At the hybrid DFT (HSE06) level, the Au_Si–C_Si complex in elemental silicon (charge 0, spin 1/2, about Cs symmetry, nucleus: Au with 1 C at 2.23 Å and 3 Si at 2.47 to 2.52 Å, part of the defect, 2.52 Å from the atom with the most spin) (remark: transition-metal guests' couplings missed their lab check; the orbital term is left out, and may be large) shows an isotropic HFCC of gold-197 of -39.9 MHz and a ¹⁹⁷Au anisotropic hyperfine coupling b (A_∥ = a + 2b) of 16.6 MHz.